compound  space group  method  Y 4d projected DOS at the Fermi level (states/eV per Y atom)  Ag 4d projected DOS at the Fermi level (states/eV per Ag atom)  Zn 3d projected DOS at the Fermi level (states/eV per Zn atom)
YAg3Zn2  P63/mmc  r2SCAN  1.05  0.045  0.008